Formula & System & Theory & Remark & Energy barrier to migration at right angles to [010] [eV] & Diffusion activation energy normal to [010], including the defect formation energy, for the stoichiometric crystal at 300 °C [eV] & Saddle-point energy for migration across [010] relative to the path's lowest metastable state [eV] & Transition-state energy relative to the unreconstructed defect for migration perpendicular to [010] [eV] \\
\hline
the Nb adatom on Al-terminated D022 Al3Nb(103) & ideal cut, lowest-energy termination & DFT-PBEsol & the same calculation in r2SCAN missed its lab check on pure metals' adatoms; its lowest form is Nb on Al's site plus Al adatom; a lower path may exist; uses lower magnetic states in which it wasn't relaxed; this ideal face wouldn't be stable in equilibrium & 2.03 & 3.41 & 1.94 & 1.65 \\